When the band of the free O-H stretch of hydrogen-bonded OH2 bonded to Hf (3 modes per cell) on OH-covered monoclinic HfO2(-111) (2.3 terminal OH nm⁻², 2.3 bridging OH nm⁻², 2.3 H2O nm⁻²) (1.3 nm² supercell) is calculated with rev-vdW-DF2 (remark: not checked against measurements), the per-cell infrared absorption intensity for light polarized normal to the surface is 0.2 km/mol. When the band of the bend of SiH bonded to three Si (6 modes per cell) at the reacting site after the step SiHCl3(g) → SiHCl2* + Cl* (at two bonded surface atoms (bare Si and bare Si)) on Si(110) surface with all other sites capped by H (1.3 nm² supercell) is calculated with rev-vdW-DF2 (remark: not checked against measurements; the product may have lower forms), the per-cell infrared absorption intensity for light polarized normal to the surface is 2.8 km/mol. When the band of the torsion of OH2 bonded to Ga (mixed with the torsion of OH bonded to Ga; the 3rd highest in wavenumber of 3 such; one mode per cell) on GaN(0001) covered by 3/4 ML OH + 1/4 ML H2O at Ga atop sites (1.0 nm² supercell) is calculated with GGA-PBEsol (remark: not checked against measurements; the slab has an unscreened polarization field), the per-cell infrared absorption intensity for light polarized normal to the surface is 0.4 km/mol. We ran r²SCAN+rVV10 on the band of the free N-H stretch of weakly hydrogen-bonded NH2 bonded to Si (one mode per cell) at the reacting site after the step N-HfCl3* + NH3 → N-HfCl2(NH2)* + HCl (earlier: HfCl4 binds at N-H and loses Cl as HCl) on β-Si3N4(0001) covered with NH2 (6.0 nm⁻²) and NH (6.0 nm⁻²) (1.5 nm² supercell) (remark: not checked against measurements; the product may have lower forms) and found that its per-cell infrared absorption intensity for light polarized normal to the surface is 0.8 km/mol. We ran r²SCAN+rVV10 on the band of the bend of CH bonded to three C (mixed with the motion of the slab's own bonds; 8 modes per cell) at the reacting site before the step C-H* + SiMe3(NMe2) → C-SiMe3* + HNMe2 on diamond(111), with one H on each top C atom (0.9 nm² cell) (remark: not checked against measurements) and found that its per-cell infrared absorption intensity for light polarized normal to the surface is 0.0 km/mol. We ran GGA-PBEsol on the band of the Si-O stretch of OH bonded to Si (mixed with the motion of the slab's own bonds; bend of OH bonded to Si; one mode per cell) at the reacting site after the step O-H* + Si2Cl6 → O-Si(SiCl3)Cl2* + HCl (SiCl3 = trichlorosilyl) on SiO2 (amorphous, surface OH: 4.1 nm⁻²) (1.5 nm² supercell) (remark: not checked against measurements; one small patch, and a learned potential made the glass; the product may have lower forms; less sure, as it couples to atoms that were held; rough, from few k-points) and found that its per-cell infrared absorption intensity summed over x and y in the surface plane is 57 km/mol. We ran r²SCAN+rVV10 on the band of the wag of CH2 bonded to C and S (mixed with the rock of CH3 bonded to C; one mode per cell) at the reacting site after the step EtSH → SEt* + H* (EtSH dissociates at a bond to H) on bare cobalt (0001) substrate (0.8 nm² supercell) (remark: not checked against measurements; the product may have lower forms) and found that its per-cell infrared absorption intensity for light polarized normal to the surface is 9.0 km/mol. We ran GGA-PBEsol on the band of the rock of CH3 bonded to N (the 2nd highest in wavenumber of 3 such; one mode per cell) at the reacting site after the step SiMe3(NMe2) → SiMe3* + NMe2* on bare α-Al2O3(0001) slab (1.4 nm² supercell) (remark: not checked against measurements; the product may have lower forms; rough, from few k-points) and found that its per-cell infrared absorption intensity summed over x and y in the surface plane is 1.2 km/mol. When the band of the skeletal bend at N bonded to two C and two Ru (mixed with the antisymmetric Ru-N stretch of N bonded to two C and two Ru; skeletal bend at Ru bonded to N and 9 Ru; the 2nd highest in wavenumber of 3 such; one mode per cell) at the reacting site before the step NMe2* + H* → HNMe2 (earlier: HNMe2 dissociates at a bond to H) on bare Ru(0001) (1.0 nm² cell) is calculated with r²SCAN+rVV10 (remark: not checked against measurements), the per-cell infrared absorption intensity for light polarized normal to the surface is 0.2 km/mol. We ran r²SCAN+rVV10 on the band of the bend of SiH bonded to two Cl and Si (the higher in wavenumber of 2 such; one mode per cell) at the reacting site after the step SiH2Cl2(g) → SiHCl2* + H* (at the two atoms of one dimer (bare Si and bare Si)) on clean Si0.25Ge0.75(001)-2×1 (2.5 nm² supercell) (remark: not checked against measurements; this method's intensities are noisy on Si and Ge, and weak ones by twofold or more; the product may have lower forms) and found that its per-cell infrared absorption intensity for light polarized normal to the surface is 0.0 km/mol. We ran rev-vdW-DF2 on the band of the Al-N stretch of NH2 bonded to Al (mixed with the motion of the slab's own bonds; one mode per cell) at the reacting site after the step N-H* + HfCl4 → N-HfCl3* + HCl on AlN(10-10), with one NH2 on each top Al and one H on each top N (0.9 nm² cell) (remark: not checked against measurements; the product may have lower forms) and found that its per-cell infrared absorption intensity for light polarized normal to the surface is 21 km/mol. When the band of the Si-H stretch of SiH3 bonded to Si (the higher in wavenumber of 2 such; one mode per cell) at the reacting site after the step SiH4(g) → SiH3* + H* (at an atom of a step's edge and the lower terrace's nearest (bare Si and bare C); with very narrow terraces) on otherwise H-covered 4H-SiC(000-1) with bilayer steps (2.6 nm² supercell) is calculated with GGA-PBEsol (remark: not checked against measurements; the product may have lower forms; rough, from few k-points), the per-cell infrared absorption intensity summed over x and y in the surface plane is 180 km/mol. We ran rev-vdW-DF2 on the band of the Si-H stretch of SiH2 bonded to two Ge (the higher in wavenumber of 2 such; one mode per cell) at the reacting site before the step Cl* + H* → HCl(g) (with both atoms from the first of two neighbouring top atoms that aren't dimerised (SiH-Cl and SiH-H); each site atom also has an outer H) on otherwise H-covered Ge(001)-2×1, with its top layer of Si (2.6 nm² cell) (remark: not checked against measurements) and found that its per-cell infrared absorption intensity for light polarized normal to the surface is 5.1 km/mol.